## Ti4In2CN in P-3m1
DFT (PBEsol) results
formation energy: -1.0 eV/atom

## K₂CuP in Cmcm, no. 63
r²SCAN+rVV10 results
formation energy: -0.4 eV/atom

## Li₂HgPb in Fm3̄m, no. 225
r²SCAN+rVV10 results
net magnetic moment: 0.0 μB/atom

## K6YBi3 in Imm2
r²SCAN+rVV10 results
density: 3.91 g/cm³
cohesive energy: 2.20 eV/atom

## RbNaZnTe₂ in C2/m, no. 12
r2SCAN meta-GGA results
net magnetic moment: 0.0 μB/atom

## LiLaSn₂ in Cmcm, no. 63
r²SCAN, for the best-conducting or the mean polarisation results
remark: above a zero of ε1 at 2.09 eV that is too damped to count
energy of the lowest plasmon for the best-conducting or the mean polarisation: 12.89 eV

## NaLiNiH₅ in Pmmm, no. 47
r2SCAN meta-GGA results
volume: 9 Å³/atom

## Cs₄BaI₆ in C2/m, no. 12
r²SCAN, of the electrons alone results
birefringence: 0.017
refractive index: 1.641